Calculated properties

compound & space group & functional & net magnetization [Bohr magnetons per atom] \\
\hline
SrVSiO5 & C2/c & r2SCAN+U & 0.0 \\
hexagonal Mn3 Ru1 Ta2 & P6$_{3}$/mmc, No. 194 & r2SCAN meta-GGA & 0.0 \\